We ran GGA-PBEsol on KNa₂Cl₃ (space group Immm) (remark: without LO-TO splitting) and found that its maximum zone-center phonon frequency (no LO-TO splitting) is 212 1/cm.
We ran PBE+D3(BJ) on an ultrathin sheet of P-AuBr (2-layer) and found that its average distance from each atom to its closest neighbor is 2.499 angstrom, its separation of the outermost nuclei along the surface normal is 10.35 angstrom and its mean interlayer d-spacing is 6.298 angstrom.
When Mg₂CdZnO₄ (space group P3m1) is calculated with HSE, the calculated band gap is 2.44 eV.
When the MoGeSi(100) surface (space group Pmn2₁) (5.0 Å thin film) is calculated with GGA-PBE, the calculated band gap is 0.00 eV.
We ran PBE+D3 on the (100) surface of rutile GeO2 (space group P42/mnm) (6.6 Å film) and found that its IP is 8.46 eV.
In experiments on AlSb (F-43m), a = 6.14 Å (zincblende, 298 K). When AlSb is calculated with GGA-PBEsol, the unit cell dimension a is 6.157 angstrom.
When In3SbS4 (space group I-43m) is calculated with AM05, the cell volume per atom is 27.3 Å^3/atom.
When LiAgBi₂O₆ (space group R3) is calculated with GGA-PBEsol, the N(E) within ~0.4 eV of EF is 0.401 states/eV per atom.